V2O5 (Imm2) / DFT (r2SCAN) / density 3.38 g/cm³ / energy above competing phases 9 meV/atom / cohesive energy 5.81 eV/atom; vs experimental value: V2O5 (Pmmn): cohesive energy = 5.56 eV per atom; V2O5 (orthorhombic, Pmmn): density = 3.35 g/cm³
In3ScO6 (R3) / DFT (r2SCAN) / density 6.45 g/cm³ / energy above competing phases 37 meV/atom / cohesive energy 5.14 eV/atom